transition-state theory on RPBE with r2SCAN+rVV10's prefactor run on single In atom adsorbed at an A-type, square-microfaceted step of Zn(0001) (remark: the same calculation in r2SCAN+rVV10 missed its lab check on barriers) finished: hop-over (roll-over) step-descent rate per path at 25 °C = 6.6e+09 s⁻¹, hop-over (roll-over) step-descent rate per path at 100 °C = 1.7e+10 s⁻¹